Calculations on SiH3CH3 adsorbed on Si-terminated CoSi2(111) precovered with 5.4 Co per nm² (1.12 nm² cell) with RPBE//rev-vdW-DF2 (remark: the same calculation in rev-vdW-DF2 missed its lab check on clean surfaces; an adsorbed state may be short-lived; it may split as it lands) yield an adsorption energy (negative if bound) of -0.98 eV.
With rev-vdW-DF2, we obtain for CH3 adsorbed on Mo(321) with a precoverage of 9.0 CO nm⁻² (1.11 nm² of surface per periodic cell) (remark: this method missed its lab check on clean surfaces; the layer has a lower arrangement that the search missed; the search may have missed a lower arrangement of the layer) an adsorption energy (negative if bound) of -2.36 eV.
Calculations on SiCl4 adsorbed on (112)-oriented, Si-terminated tetragonal MoSi2 after prior adsorption of 14.5 F atoms/nm² (1.24 nm² of surface per periodic cell) with rev-vdW-DF2 (remark: this method missed its lab check on clean surfaces; the surface itself rearranges; the layer has a lower arrangement that the search missed; may include a further rebuilding of the surface) yield an adsorption energy (negative if bound) of -0.40 eV and a change in adsorption energy from the clean surface (positive if weaker) of 0.01 eV.
With HSE06-D3//r²SCAN+rVV10, we obtain for trisilylamine adsorbed on Si(111), with one Cl on each top Si atom (molecular adsorption, coverage 0.87 nm⁻²) (remark: not checked against measurements) an adsorption energy (negative if bound) of -0.46 eV.
With r²SCAN+rVV10//rev-vdW-DF2, we obtain for Rh(Me-amd)(CO)2 adsorbed on Rh(111) precovered with 5.1 C2H5 per nm² (1.57 nm² cell, Me-amd: N,N'-dimethylacetamidinate) (remark: the same calculation in rev-vdW-DF2 missed its lab check on clean surfaces; a ligand is bound by another atom than usual; the slab's lower magnetic state isn't used) an adsorption energy (negative if bound) of -2.23 eV and a change in adsorption energy from the clean surface (positive if weaker) of 1.99 eV.
With r²SCAN+rVV10//rev-vdW-DF2, we obtain for Hacac adsorbed on Al/Ru-terminated RuAl(110) (Hacac: acetylacetone (enol)) (remark: the same calculation in rev-vdW-DF2 missed its lab check; the slab's lower magnetic state isn't used) an adsorption energy (negative if bound) of -2.00 eV and a formation energy (against CH4(g), H2O(g) and H2(g)) of 4.02 eV.
Calculations on SiMe3Cl adsorbed on GaN(0001), with H on three in four of the top Ga atoms (coverage 0.95 per nm², intact) with r²SCAN+rVV10 (remark: not checked against measurements; the slab has an unscreened polarization field; at best metastable, as a reacted form is lower in r2SCAN+rVV10; a bond of the surface opens) yield an adsorption energy (negative if bound) of -1.04 eV.
With RPBE-D3//r²SCAN+rVV10, we obtain for acetylacetone (enol) adsorbed on 4H-SiC(000-1), with one H on each top C atom (molecular adsorption, coverage 1.02 nm⁻²) (remark: not checked against measurements) an adsorption energy (negative if bound) of -0.53 eV.
With rev-vdW-DF2, we obtain for CH3CH(CH3)OH/Ir(111) (methylcyclopentadienyl precoverage 1.9 nm⁻²) (1.61 nm² of surface per periodic cell) (remark: this method missed its lab check on clean surfaces) an adsorption energy (negative if bound) of -0.64 eV.
Calculations on HCHO on EtCp-precovered Ru(0001) (1.9 EtCp/nm²) (1.59 nm² of surface per periodic cell) with r²SCAN+rVV10//rev-vdW-DF2 (remark: the same calculation in rev-vdW-DF2 missed its lab check on clean surfaces) yield an adsorption energy (negative if bound) of -1.64 eV.
With HSE06-D3//r²SCAN+rVV10, we obtain for SiMe3(NMe2) adsorbed on hydroxylated α-Al2O3(0001), with 5.1 terminal OH and 5.1 bridging OH per nm² (molecular adsorption, coverage 0.73 nm⁻²) (remark: not checked against measurements; a bond of the surface opens) an adsorption energy (negative if bound) of -0.84 eV.
With r²SCAN+rVV10//rev-vdW-DF2, we obtain for SiH3N(CH3)2 adsorbed on Si-terminated NbSi2(10-12) precovered with 5.2 I per nm² (1.53 nm² of surface per periodic cell) (remark: the same calculation in rev-vdW-DF2 missed its lab check on clean surfaces; an adsorbed state may be short-lived) an adsorption energy (negative if bound) of -0.82 eV.
With rev-vdW-DF2, we obtain for Al(C2H5)2F adsorbed on Al-terminated D023-ZrAl3(110) (remark: this method missed its lab check; some starts fell apart, so it may be short-lived) an adsorption energy (negative if bound) of -1.69 eV and a formation energy (against Al(s), CH4(g), HF(g) and H2(g)) of -0.18 eV.
With rev-vdW-DF2//r²SCAN+rVV10, we obtain for hexafluorobutadiene adsorbed on bare wurtzite ZnO(10-10) (molecular adsorption, coverage 0.75 nm⁻²) (remark: not checked against measurements; a bond of the surface opens) an adsorption energy (negative if bound) of -1.84 eV.
With r²SCAN+rVV10//rev-vdW-DF2, we obtain for CO adsorbed on Si-terminated MnP-structured RhSi(011) (b < a < c) precovered with 3.8 Cl nm⁻² (1.58 nm² of surface per periodic cell) (remark: the same calculation in rev-vdW-DF2 missed its lab check on clean surfaces) an adsorption energy (negative if bound) of -1.55 eV and a change in adsorption energy from the clean surface (positive if weaker) of -0.23 eV.
With ωB97M-V//r²SCAN+rVV10, we obtain for Ta(NtBu)(NEt2)3 adsorbed on bare hexagonal La2O3(0001) (molecular adsorption, coverage 0.62 nm⁻²) (remark: not checked against measurements) an adsorption energy (negative if bound) of -1.99 eV.